formula, case, method, remark, result
a-In–Ga–Zn–O with cation ratio In:Ga:Zn = 1:4:1, "O atom (bonded to 4 Ga at 1.86 to 2.27 Å), quenched structure 4, no defects", r2SCAN with semicore states, such values missed their lab check; a learned potential made the glass, quadrupole coupling C_Q of ¹⁷O -3.49 MHz
a-In–Ga–Zn–O with cation ratio In:Ga:Zn = 2:1:2, "O atom (bonded to 1 In, 1 Ga and 2 Zn at 1.86 to 2.43 Å), quenched structure 7, no defects", r2SCAN with semicore states, "such values missed their lab check; a learned potential made the glass; the sign means little, as η is near 1", quadrupole coupling C_Q of ¹⁷O -3.15 MHz
amorphous In-Ga-O with In:Ga = 3:1, "O atom (bonded to 1 In and 2 Ga; 2.91 Å from the defect) at an O vacancy (charge +2; the missing O was bonded to 3 In and 1 Ga; nearest metals In at 2.1 Å, Ga at 2.4 Å, In at 2.5 Å, In at 2.7 Å and Ga at 3.3 Å)", r2SCAN, "such values missed their lab check; a learned potential made the glass; the sign means little, as η is near 1", quadrupole coupling C_Q of ¹⁷O 4.55 MHz; field-gradient asymmetry η 0.96
amorphous Ga-Zn-O with Ga:Zn = 1:1, "O atom (bonded to 1 Ga and 3 Zn; 3.11 Å from the defect) at an O vacancy (charge 0; the missing O was bonded to 1 Ga and 3 Zn; nearest metals Zn at 1.4 Å, Zn at 1.8 Å, Zn at 2.1 Å, Ga at 2.2 Å and Ga at 3.5 Å)", r2SCAN, such values missed their lab check; a learned potential made the glass, quadrupole coupling C_Q of ¹⁷O -3.11 MHz; field-gradient asymmetry η 0.52
amorphous In-Zn-O with In:Zn = 5:1, "O atom (bonded to 4 In; 3.62 Å from the defect) at interstitial H (charge -1; as H on metal; nearest metals Zn at 1.8 Å, In at 2.0 Å, In at 3.3 Å, In at 3.3 Å and In at 3.4 Å)", HSE06 on r2SCAN geometries, such values missed their lab check; a learned potential made the glass; usually not the lowest form at this charge, quadrupole coupling C_Q of ¹⁷O 3.05 MHz
amorphous Ga-Zn oxide (Ga:Zn = 5:1), "O atom (bonded to 3 Ga; 3.06 Å from the defect) at an O vacancy (charge +2; the missing O was bonded to 2 Ga and 1 Zn; nearest metals Zn at 2.1 Å, Ga at 2.4 Å, Ga at 2.6 Å, Ga at 2.9 Å and Ga at 3.2 Å)", HSE06 on r2SCAN geometries, such values missed their lab check; a learned potential made the glass, quadrupole coupling C_Q of ¹⁷O 5.39 MHz
amorphous In-Ga-Zn oxide (In:Ga:Zn = 3:1:1), "O atom (bonded to 2 In and 1 Zn; to 2 In and 2 Zn without the defect; 2.29 Å from the defect) at interstitial H (charge +1; as a hydroxyl; nearest metals Zn at 2.3 Å, Zn at 2.5 Å, In at 2.6 Å, In at 2.8 Å and In at 2.8 Å)", r2SCAN, such values missed their lab check; a learned potential made the glass; includes a lasting rearrangement of the glass, quadrupole coupling C_Q of ¹⁷O -4.87 MHz; field-gradient asymmetry η 0.88
a-In–Ga–Zn–O with cation ratio In:Ga:Zn = 1:1:4, "O atom (bonded to 1 Ga and 2 Zn; to 1 Ga and 3 Zn without the defect; 2.63 Å from the defect) at interstitial H (charge -1; as a hydroxyl; nearest metals Ga at 2.4 Å, Ga at 2.6 Å, Ga at 2.6 Å, Zn at 2.7 Å and Zn at 2.8 Å)", HSE06 on r2SCAN geometries, "such values missed their lab check; a learned potential made the glass; it may ionize in a larger cell; metals trap two of the electrons, and in HSE06 such forms are almost never as stable as charge +1; includes a lasting rearrangement of the glass", quadrupole coupling C_Q of ¹⁷O 3.94 MHz
non-crystalline In₂O₃, "O atom (bonded to 4 In at 2.13 to 2.29 Å), quenched structure 6, no defects", r2SCAN with semicore states, such values missed their lab check; a learned potential made the glass, quadrupole coupling C_Q of ¹⁷O -0.97 MHz
a-In–Ga–Zn–O with cation ratio In:Ga:Zn = 4:1:1, "O atom (bonded to 2 In and 1 Ga; 4.00 Å from the defect) at an O vacancy holding one H (charge -1; as H on metal; the missing O was bonded to 4 In; nearest metals In at 1.9 Å, In at 1.9 Å, In at 2.2 Å, In at 2.7 Å and In at 3.9 Å)", r2SCAN, "such values missed their lab check; a learned potential made the glass; it may ionize in a larger cell; metals trap two of the electrons, and in HSE06 such forms are almost never as stable as charge +1", quadrupole coupling C_Q of ¹⁷O 3.18 MHz; field-gradient asymmetry η 0.66
amorphous In-Zn-O with In:Zn = 1:3, "O atom (bonded to 1 In and 3 Zn; 2.41 Å from the defect) at an O vacancy holding one H (charge -1; as H on metal; the missing O was bonded to 3 In and 1 Zn; nearest metals In at 1.6 Å, In at 2.0 Å, Zn at 2.3 Å, In at 2.7 Å and In at 3.6 Å)", r2SCAN, "such values missed their lab check; a learned potential made the glass; it may ionize in a larger cell; metals trap two of the electrons, and in HSE06 such forms are almost never as stable as charge +1", quadrupole coupling C_Q of ¹⁷O 3.40 MHz; field-gradient asymmetry η 0.38
a-In–Ga–Zn–O with cation ratio In:Ga:Zn = 1:3:6, "O atom (bonded to 1 Ga and 3 Zn at 1.88 to 2.10 Å), quenched structure 7, no defects", LAK on r2SCAN geometries, "such values missed their lab check; a learned potential made the glass; the sign means little, as η is near 1", quadrupole coupling C_Q of ¹⁷O -1.77 MHz
amorphous In-Ga-O with In:Ga = 1:1, "O atom (bonded to 1 In and 2 Ga; 2.78 Å from the defect) at interstitial H (charge -1; as a hydroxyl; nearest metals Ga at 2.3 Å, Ga at 2.6 Å, In at 2.6 Å, Ga at 2.6 Å and In at 2.7 Å)", LAK on r2SCAN geometries, "such values missed their lab check; a learned potential made the glass; metals trap two of the electrons, and in HSE06 such forms are almost never as stable as charge +1; includes a lasting rearrangement of the glass", quadrupole coupling C_Q of ¹⁷O 5.81 MHz
amorphous Ga-Zn-O with Ga:Zn = 2:1, "O atom (bonded to 1 Ga and 2 Zn at 1.86 to 1.93 Å), quenched structure 3, no defects", r2SCAN with semicore states, such values missed their lab check; a learned potential made the glass, quadrupole coupling C_Q of ¹⁷O 4.14 MHz
amorphous In-Zn-O with In:Zn = 1:5, "O atom (bonded to 4 Zn; 3.22 Å from the defect) at interstitial H (charge -1; as H on metal; nearest metals In at 1.8 Å, Zn at 2.7 Å, In at 2.8 Å, Zn at 2.9 Å and Zn at 2.9 Å)", r2SCAN, such values missed their lab check; a learned potential made the glass; usually not the lowest form at this charge; includes a lasting rearrangement of the glass, quadrupole coupling C_Q of ¹⁷O 0.69 MHz; field-gradient asymmetry η 0.79
a-In–Ga–Zn–O with cation ratio In:Ga:Zn = 10:1:1, "O atom (bonded to 1 In and 3 Zn; 3.78 Å from the defect) at interstitial H (charge +1; as a hydroxyl; nearest metals In at 2.6 Å, Ga at 2.7 Å, In at 2.7 Å, In at 3.3 Å and In at 3.4 Å)", LAK on r2SCAN geometries, such values missed their lab check; a learned potential made the glass; includes a lasting rearrangement of the glass, quadrupole coupling C_Q of ¹⁷O -1.84 MHz
amorphous In-Ga-Zn oxide (In:Ga:Zn = 2:1:1), "O atom (bonded to 4 In; to 3 In without the defect; 2.67 Å from the defect) at interstitial H (charge -1; as H on metal; nearest metals In at 1.8 Å, In at 2.1 Å, In at 2.8 Å, Ga at 3.1 Å and In at 3.2 Å)", r2SCAN, such values missed their lab check; a learned potential made the glass; usually not the lowest form at this charge, quadrupole coupling C_Q of ¹⁷O 1.19 MHz; field-gradient asymmetry η 0.86
amorphous In-Ga-O with In:Ga = 1:5, "O atom (bonded to 1 In and 2 Ga; 2.99 Å from the defect) at interstitial H (charge -1; as H on metal; nearest metals Ga at 1.7 Å, In at 1.8 Å, Ga at 2.3 Å, In at 2.8 Å and Ga at 3.6 Å)", HSE06 on r2SCAN geometries, such values missed their lab check; a learned potential made the glass; usually not the lowest form at this charge, quadrupole coupling C_Q of ¹⁷O 5.21 MHz
a-In–Ga–Zn–O with cation ratio In:Ga:Zn = 1:1:2, "O atom (bonded to 1 Ga and 2 Zn; 2.95 Å from the defect) at an O vacancy with one H 3.1 Å away (charge -1; as H on metal; the missing O was bonded to 2 Ga and 1 Zn; the metals nearest to the vacant site are In at 1.8 Å, Zn at 2.1 Å, Ga at 2.7 Å, In at 3.0 Å and Ga at 3.1 Å)", r2SCAN, "such values missed their lab check; a learned potential made the glass; it may ionize in a larger cell; metals trap two of the electrons, and in HSE06 such forms are almost never as stable as charge +1", quadrupole coupling C_Q of ¹⁷O 5.89 MHz; field-gradient asymmetry η 0.64
amorphous In-Zn oxide (In:Zn = 2:1), "O atom (bonded to 3 In; to 3 In and 1 Zn without the defect; 3.60 Å from the defect) at two interstitial H from a split H2 (charge 0; as one H on metal and a hydroxyl; the metals nearest to either H are Zn at 1.6 Å, Zn at 1.7 Å, In at 2.6 Å, Zn at 2.6 Å and In at 2.6 Å)", HSE06 on r2SCAN geometries, such values missed their lab check; a learned potential made the glass, quadrupole coupling C_Q of ¹⁷O 4.53 MHz
non-crystalline Ga₂O₃, "O atom (bonded to 3 Ga; 3.15 Å from the defect) at interstitial H (charge -1; as a hydroxyl; nearest metals Ga at 2.4 Å, Ga at 2.4 Å, Ga at 2.9 Å, Ga at 3.3 Å and Ga at 3.4 Å)", HSE06 on r2SCAN geometries, such values missed their lab check; a learned potential made the glass; metals trap two of the electrons; includes a lasting rearrangement of the glass, quadrupole coupling C_Q of ¹⁷O 5.92 MHz
amorphous Ga-Zn-O with Ga:Zn = 1:5, "O atom (bonded to 4 Zn; 3.57 Å from the defect) at an O vacancy (charge 0; the missing O was bonded to 5 Zn; nearest metals Zn at 1.9 Å, Zn at 2.0 Å, Zn at 2.1 Å, Zn at 2.4 Å and Zn at 2.6 Å)", r2SCAN, such values missed their lab check; a learned potential made the glass, quadrupole coupling C_Q of ¹⁷O 3.00 MHz; field-gradient asymmetry η 0.69
a-In–Ga–Zn–O with cation ratio In:Ga:Zn = 1:3:2, "O atom (bonded to 1 In and 3 Zn; 3.84 Å from the defect) at interstitial H (charge -1; as a hydroxyl; nearest metals Ga at 2.3 Å, Zn at 2.5 Å, Zn at 3.0 Å, In at 3.2 Å and Zn at 3.4 Å)", HSE06 on r2SCAN geometries, "such values missed their lab check; a learned potential made the glass; metals trap two of the electrons, and in HSE06 such forms are almost never as stable as charge +1", quadrupole coupling C_Q of ¹⁷O -2.20 MHz
amorphous InGaZnO4 of low density (4.75 g/cm³), "O atom (bonded to 3 In; 3.02 Å from the defect) at an O vacancy holding two H (charge 0; as two H on metals; the missing O was bonded to 2 In, 1 Ga and 1 Zn; nearest metals In at 2.0 Å, Ga at 2.3 Å, Zn at 2.6 Å, In at 2.6 Å and Zn at 3.5 Å)", r2SCAN, such values missed their lab check; a learned potential made the glass; includes a lasting rearrangement of the glass, quadrupole coupling C_Q of ¹⁷O 5.39 MHz; field-gradient asymmetry η 0.64
amorphous In-Ga-O with In:Ga = 2:1, "O atom (bonded to 2 In and 2 Ga at 1.89 to 2.56 Å), quenched structure 7, no defects", r2SCAN with semicore states, such values missed their lab check; a learned potential made the glass, quadrupole coupling C_Q of ¹⁷O -1.19 MHz
amorphous Ga-Zn-O with Ga:Zn = 1:2, "O atom (bonded to 1 Ga and 3 Zn at 1.88 to 2.15 Å) (the lower in coupling of 2 such), quenched structure 3, no defects", r2SCAN with semicore states, such values missed their lab check; a learned potential made the glass, quadrupole coupling C_Q of ¹⁷O -2.66 MHz
amorphous In-Zn-O with In:Zn = 1:2, "O atom (bonded to 1 In and 3 Zn; 3.76 Å from the defect) (the higher in coupling of 2 such) at an O vacancy (charge 0; the missing O was bonded to 1 In and 3 Zn; nearest metals Zn at 1.7 Å, In at 2.4 Å, Zn at 2.4 Å, Zn at 2.7 Å and Zn at 3.0 Å)", HSE06 on r2SCAN geometries, such values missed their lab check; a learned potential made the glass, quadrupole coupling C_Q of ¹⁷O 2.86 MHz
a-In–Ga–Zn–O with cation ratio In:Ga:Zn = 1:2:1, "O atom (of a hydroxyl; neighbours Zn at 2.02 Å (which has 4 O), In at 2.22 Å (6 O), In at 2.28 Å (6 O); H at 0.989 Å; 0.99 Å from the defect) at interstitial H (charge -1; as a hydroxyl; nearest metals Zn at 2.3 Å, Ga at 2.6 Å, In at 2.7 Å, In at 2.7 Å and In at 2.8 Å)", HSE06 on r2SCAN geometries, "such values missed their lab check; a learned potential made the glass; metals trap two of the electrons, and in HSE06 such forms are almost never as stable as charge +1; includes a lasting rearrangement of the glass", quadrupole coupling C_Q of ¹⁷O -4.67 MHz; field-gradient asymmetry η 0.77
a-In–Ga–Zn–O with cation ratio In:Ga:Zn = 2:1:3, "O atom (bonded to 2 In and 1 Zn; 3.33 Å from the defect) at an O vacancy holding two H (charge +2; as one H on metal and a hydroxyl; the missing O was bonded to 3 In and 1 Zn; nearest metals In at 2.1 Å, In at 2.1 Å, Zn at 2.5 Å, In at 2.6 Å and Zn at 3.2 Å)", HSE06 on r2SCAN geometries, such values missed their lab check; a learned potential made the glass, quadrupole coupling C_Q of ¹⁷O 3.37 MHz
amorphous In-Ga-Zn oxide (In:Ga:Zn = 2:3:1), "O atom (bonded to 1 In and 2 Ga at 1.83 to 2.10 Å), defect-free, quenched sample 4", r2SCAN with semicore states, such values missed their lab check; a learned potential made the glass, quadrupole coupling C_Q of ¹⁷O 5.62 MHz